* silver cadmium aluminum selenide AgCd2AlSe4 [I-42m], neutral Kr in an interstitial position (Kr_i), 32-atom simulation cell: r2SCAN maximum atomic displacement in the host lattice 1.911 Å
* francium sodium hydride FrNaH2 [P4/nmm]: r2SCAN+SOC theoretical minimum direct band gap 3.158 eV
* ZrTa2Nb3 intermetallic [P4/mmm]: HSE06 DOS near EF (about ±0.4 eV) 1.184 states/eV per atom
* Al7P3As4 [Cm], Sb substituting for P (site 3 of 3), 16.7% Sb: PBEsol+D3(BJ) theoretical width of the largest electronic gap close to EF 1.161 eV, theoretical HOMO-LUMO energy gap ΔEHL 1.161 eV
* BaPd4Bi2 intermetallic [P42/mnm]: HSE06 DOS near EF (about ±0.4 eV) 0.415 states/eV per atom
* orthorhombic LiInS2, neutral missing In atom (V_In), 32-atom simulation cell: r2SCAN+rVV10 total spin magnetic moment of the cell 1 μ_B, largest atomic spin magnetic moment 0.400 μ_B
* BaMg2Au2 intermetallic [I4/mmm], neutral interstitial Au (Au_i), 25-atom simulation cell: HSE06 DOS near EF (about ±0.4 eV) 0.434 states/eV per atom
* CuPtSb [Cmce], (001) surface, 6.4 Å film: LDA vacuum work function 4.82 eV
* manganese nickel germanide MnNiGe [Cmcm]: HSE06 DOS near EF (about ±0.4 eV) 0.297 states/eV per atom, DOS spin polarization near EF -20.88 %, largest atomic spin magnetic moment 3.971 μ_B
* barium copper hydride Ba2CuH6 [I4/mmm]: OFR2 theoretical Eg 0.00 eV
* NiCu5 intermetallic [P-3m1], (11-20) surface plane, 3.8 Å thick film: HSE06 (remark: doubtful) vacuum work function 4.38 eV
* Ga3N2As [P63mc], Mg substituting for Ga (next to 4 N), 1 in 24: r2SCAN+rVV10 substitution energy E_sub -2.01 eV
* TaZn7 intermetallic [Fm-3m], neutral O in an interstitial position (O_i), 32-atom simulation cell: r2SCAN DOS near EF (about ±0.4 eV) 0.327 states/eV per atom
* TaSn2 [I4/mcm], (101) surface, 8.6 Å film: HSE06 theoretical Eg 0.00 eV
* Ba2Sr3Pd intermetallic [Immm]: HSE12 theoretical Eg 0.00 eV
* Ba2Au3Zn4Sn [C222], Cu substituting for Zn (site 2 of 3), 1 in 12: r2SCAN+rVV10 substitution energy E_sub 0.55 eV
* MnFe5Ni6 intermetallic [C2/m], (100) surface plane, 6.1 Å thick film: PBEsol vacuum work function 5.03 eV
* Na2CaGeCl6 [R3]: DD-r2SCANH theoretical width of the largest electronic gap close to EF 6.528 eV, theoretical HOMO-LUMO energy gap ΔEHL 6.528 eV
* Au4Al3 intermetallic [I4/mmm], (110) surface plane, 7.3 Å thick film: SCAN+rVV10 (remark: doubtful) DOS near EF (about ±0.2 eV) 0.324 states/eV per atom
* Sc6CuAuAl4 intermetallic [I4/mmm]: HSE12s theoretical Eg 0.00 eV
* ytterbium copper antimonide YbCuSb [P63/mmc], substitutional Ag impurity at the Cu site (Ag_Cu), 1 out of 8: HSE06 (remark: doubtful: it includes the strain energy of another functional's geometry) substitution energy E_sub 0.18 eV
* LaCu4Ga intermetallic [F-43m], substitutional Zn impurity at the Cu site (Zn_Cu), 1 out of 16: optPBE-vdW substitution energy E_sub 0.22 eV
* SbSeCl [C2/m], free-standing 2D crystal, N = 2 layers: mTASK CBM depth below vacuum 4.19 eV
* barium nickel oxide Ba3NiO4 [R-3c]: HSE06 total magnetic moment per atom 0.25 μB/atom
* potassium cadmium zinc arsenide KCd2Zn2As3 [R-3m], (11-20) surface plane, 6.3 Å thick film: PBEsol surface formation energy 0.51 J/m^2
* CaSn2BiSb [P21/m]: BEEF-vdW (remark: doubtful: it includes the strain energy of another functional's geometry) mixing energy relative to CaSn2Bi2 and CaSn2Sb2 in the Cmcm structure -3.665 meV/atom
* Mo3Ag [Cmmm]: PBEsol volume 15.6 Å³/atom
* sodium indium gallium fluoride NaIn2GaF6 [Fm-3m], substitutional Pb impurity at the Ga site (Pb_Ga), 1 out of 4: r2SCAN+rVV10 substitution energy E_sub 2.78 eV
* lanthanum gold sulfide La3AuS6 [P-1], (110) surface plane, 7.1 Å thick film: SevenNet-0 (machine-learned potential) surface formation energy 0.51 J/m^2
* A15 Nb3Pb [Pm-3n]: HSE06 theoretical Eg 0.00 eV [measured: band gap 0 eV (A15, a metal, no gap)]
* BaMg2Au intermetallic [Cmcm], (001) surface plane, 12.6 Å thick film: PBEsol DOS near EF (about ±0.2 eV) 0.571 states/eV per atom
* TaMoCo4 intermetallic [C2/m], neutral Mo-on-Co antisite (Mo_Co) (site 1 of 3), 36-atom simulation cell: r2SCAN DOS near EF (about ±0.4 eV) 1.069 states/eV per atom, DOS spin polarization near EF -16.60 %, total spin magnetic moment of the cell 41.61 μ_B, largest atomic spin magnetic moment 1.857 μ_B